DFT results

ordered Mg0.2Cd0.8Te [R3m] (+0.75% uniaxial strain along [1-100]) was studied in PBEsol (remark: without LO-TO splitting), where its highest Γ-point phonon frequency equals 260 cm-1.
Within HSE06, Al3AuSi2Y3 [P-62m] (remark: without LO-TO splitting) is found to have a highest Γ-point phonon frequency of 312 cm-1.